At the HSE level, interstitial C (C_i) in 4H-carborundum in No. 186 (4H polytype, charge 0, spin 1, about Cs symmetry, nucleus: C with 1 C at 1.36 Å and 2 Si at 1.78 Å, part of the defect and with the most spin) shows an isotropic ¹³C hyperfine coupling constant of 18.2 MHz, a ¹³C anisotropic hyperfine parameter b (A∥ = a + 2b) of 26.2 MHz, a Voronoi atomic spin population ρ of 0.667 electrons, a s-projected spin magnetization within the atom's PAW sphere of 0.017 electrons and a p contribution to the site's PAW-sphere spin magnetisation of 0.350 electrons. At the PBEsol on HSE06 geometries level, a vacancy of C next to interstitial H in C in Fd-3m (charge -1, spin 1, about C3v symmetry, nucleus: C with 4 C at 1.49 to 1.55 Å, 1.49 Å from the atom with the most spin, mean of 3 alike) shows an isotropic ¹³C hyperfine coupling constant of -7.37 MHz, a ¹³C anisotropic hyperfine parameter b (A∥ = a + 2b) of 0.69 MHz and a Voronoi atomic spin population ρ of 0.000 electrons. According to DD-PBE0 on HSE06 geometries, a C–C defect pair (C_Si–C_N) in β-trisilicon tetranitride (charge 0, spin 1/2, on the N site with 3 Si at a mean 1.73 Å, about Cs symmetry, nucleus: C with 3 N at 1.53 to 1.54 Å and 1 C at 1.55 Å, part of the defect, 1.55 Å from the atom with the most spin) has an isotropic ¹³C hyperfine coupling constant of -32.3 MHz, a ¹³C anisotropic hyperfine parameter b (A∥ = a + 2b) of 0.52 MHz and a Voronoi atomic spin population ρ of -0.007 electrons. At the DD-PBE0 on HSE06 geometries level, a C–C defect pair (C_Si–C_Si) in alpha-quartz silicon(IV) oxide (charge +1, spin 1/2, about C1 symmetry, nucleus: C with 3 O at 1.20 to 1.34 Å, part of the defect, 2.62 Å from the atom with the most spin) shows an isotropic ¹³C hyperfine coupling constant of -0.09 MHz, a ¹³C anisotropic hyperfine parameter b (A∥ = a + 2b) of 0.94 MHz and a Voronoi atomic spin population ρ of -0.001 electrons. According to DD-PBE0 on HSE06 geometries, C on O's site in MgO in Fm-3m (charge +1, spin 3/2, about Oh symmetry, nucleus: C with 6 Mg at 2.25 Å, part of the defect and with the most spin) has an isotropic ¹³C hyperfine coupling constant of 1.71 MHz, a ¹³C anisotropic hyperfine parameter b (A∥ = a + 2b) of 0.00 MHz and a Voronoi atomic spin population ρ of 2.252 electrons. According to PBEsol on HSE06 geometries, a C–Sb defect pair (C_i–Sb_Si) in diamond cubic elemental silicon in No. 227 (charge +2, spin 1/2, about Cs symmetry, nucleus: C with 3 Si at 1.77 to 1.85 Å, part of the defect and with the most spin) (remark: another electronic state than HSE06's) has an isotropic ¹³C hyperfine coupling constant of 10.1 MHz, a ¹³C anisotropic hyperfine parameter b (A∥ = a + 2b) of 11.7 MHz and a Voronoi atomic spin population ρ of 0.134 electrons. According to DD-PBE0 on HSE06 geometries, C on O's site in rutile SnO2 in P42/mnm (charge -1, spin 1/2, about C2v symmetry, nucleus: C with 3 Sn at 2.06 to 2.08 Å, part of the defect and with the most spin) has an isotropic ¹³C hyperfine coupling constant of 87.4 MHz, a ¹³C anisotropic hyperfine parameter b (A∥ = a + 2b) of 71.7 MHz and a Voronoi atomic spin population ρ of 0.884 electrons.